## Cu2GaBS4 (I-4), carriers: holes, per-atom: 0.05
DFT-PBEsol results
superconducting temperature with 0.05 holes per atom: 0.0 K
superconducting temperature by anisotropic theory with 0.05 holes per atom: 0.0 K
electron-phonon coupling λ with 0.05 holes per atom: 0.22
logarithmic mean energy of the phonons that couple with 0.05 holes per atom: 21.9 meV